DFT results

| Crystal | Space group | System | Theory | Remark | Result |
|---|---|---|---|---|---|
| ordered Hf₀.₅Ti₀.₅SeTe | #10 | [010] axis strained uniaxially by -2% | r2SCAN+D3(BJ) | - | volume 26.3 Å³ per atom |
| ordered CdGe₀.₅Si₀.₅P₂ | #82 | - | PET-MAD-S 1.6 (machine-learned potential) | - | lowest optical phonon at the zone centre (negative if imaginary) 67.13 cm⁻¹; mean lattice thermal conductivity at 300 K 11.21 W/(m K); lattice thermal conductivity across the c axis at 300 K 11.40 W/(m K); lattice thermal conductivity along the c axis at 300 K 10.82 W/(m K); mean lattice thermal conductivity at 300 K with a single isotope of each element 11.48 W/(m K) |
| Lu2Si2Se7 | C2/m | - | HSE06 | - | theoretical band gap 1.34 eV |
| SnCoMg₂ | #194 | [11-20] axis strained uniaxially by +1% | PBEsol | - | density of states within about 0.2 eV of the Fermi level 0.582 states/eV per atom; energy relative to the unstrained cell 0.777 meV/atom; uniaxial stress, positive in tension 1.198 GPa |
| Bi2Ir | Fm-3m | - | optB88-vdW | - | density of states within about 0.2 eV of the Fermi level 0.610 states/eV per atom; mean Fermi velocity 6.932 10⁵ m/s |
| Ti3Si | Pm-3n | on the lattice of V3Si | HSE06 | without LO-TO splitting | highest zone-center phonon 401 cm⁻¹ |
| Li₂RbTeF | #123 | - | PBEsol | - | theoretical smallest direct gap 1.642 eV |
| PtSSe | #12 | under biaxial strain of +2.4% in the (100) plane, other dimensions fixed | HSE06+D3(BJ) | - | lowest optical phonon at the zone centre (negative if imaginary) 102.2 cm⁻¹ |
| ZnRh₃ | #194 | keeping the Cu₃Zn lattice | r2SCAN+SOC | - | density of states within about 0.2 eV of the Fermi level 0.947 states/eV per atom |
| Bi₂SrLi₄ | #166 | - | PET-OMAD-S (machine-learned potential) | without LO-TO splitting | highest zone-center phonon 366 cm⁻¹ |
| ordered KI₁.₅Cl₀.₅ | #2 | - | PET-OMAD-S (machine-learned potential) | - | shear modulus (Hill average) 3.72 GPa; Young's modulus (Hill average) 9.75 GPa; highest zone-centre vibration of the computed cell 212.3 cm⁻¹; Poisson's ratio (Hill average) 0.311; longitudinal speed of sound in a polycrystal 2.075 km/s; transverse speed of sound in a polycrystal 1.087 km/s |
| PtCs₂Cl₂Br₂ | #25 | biaxial ε_∥ = -3%, (001) plane | r2SCAN | - | static dielectric constant 4.6 |
| PdPtMgGe | #47 | - | PBEsol+DMFT | - | theoretical band gap 0.00 eV |
| AlB4N5 | R3m | - | PET-MAD-S 1.6 (machine-learned potential) | - | elastic constant C44 183.0 GPa; Poisson's ratio (Hill average) 0.190; Vickers hardness (empirical estimate) 36.74 GPa; longitudinal speed of sound in a polycrystal 13.58 km/s; transverse speed of sound in a polycrystal 8.403 km/s; elastic Debye temperature 1459 K |
| InRb₂KCl₆ | #148 | - | r2SCAN | - | lowest optical phonon at the zone centre (negative if imaginary) 35.18 cm⁻¹; mean electronic relative permittivity 2.504; long-wavelength refractive index (mean over directions) 1.582; birefringence (extraordinary less ordinary index) 0.006 |
| ordered Hf₁.₅Ti₀.₅CN | #25 | - | r2SCAN | - | phonon-limited resistivity at 300 K 13.8 μΩ cm |
| SrNa₂SbF | #123 | - | evGW0@r2SCAN | - | theoretical smallest direct gap 2.280 eV |
| GaAlIn₄N₆ | #6 | - | GFN1-xTB (tight binding) | - | transverse speed of sound in a polycrystal 2.500 km/s; elastic Debye temperature 333.7 K |
| Zr6Ti4CuAg | I4/mmm | - | optB86b-vdW | - | theoretical band gap 0.00 eV |
| HgPbSe₂ | #156 | - | SOGGA11 | - | formation energy -0.31 eV per atom |
| Li3Cl2At | Imm2 | -1.2% biaxial strain in the (001) plane | rev-vdW-DF2 | - | energy relative to the unstrained cell 0.266 meV/atom; mean in-plane stress, positive in tension -0.164 GPa |
| Na2PdF3Br | Amm2 | - | SevenNet-0 (machine-learned potential) | - | volume 16.7 Å³ per atom |
| Ge₂Sn | #129 | - | PBEsol | - | volume 21.6 Å³ per atom |
| WTaNb2C2 | P3m1 | - | r2SCAN | - | formation energy -0.52 eV per atom |
| MgPSe2Br | C2/m | - | PET-OMat-S (machine-learned potential) | - | formation energy -0.69 eV per atom |
| Ru₅NiFe₂ | #139 | - | PBEsol | - | bulk modulus 319 GPa |
| InAg6Al | P4/mmm | - | PET-MAD-S 1.6 (machine-learned potential) | - | volume 17.6 Å³ per atom |
| Cu2ZnCl4 | I-42m | - | GFN1-xTB (tight binding) | - | shear modulus (Hill average) 6.98 GPa; Young's modulus (Hill average) 18.87 GPa; elastic constant C11 24.08 GPa; elastic constant C12 17.27 GPa; elastic constant C13 19.88 GPa |
| Ta6O | C2/m | at 20 GPa | r2SCAN+SOC | - | density of states within about 0.2 eV of the Fermi level 0.468 states/eV per atom |
| GaInBP₃ | #186 | - | HSE12 | - | theoretical smallest direct gap 0.935 eV |
| Zn₃Be₂S₄Se | #119 | - | HSE06 | - | theoretical smallest direct gap 3.868 eV; hole mass (harmonic mean over directions) 0.439 m_e; shear modulus (Hill average) 43.30 GPa; Young's modulus (Hill average) 110.1 GPa; elastic constant C11 145.4 GPa; elastic constant C12 31.48 GPa |
| AlMo₃Nb₂ | #166 | - | WC | - | theoretical band gap 0.00 eV |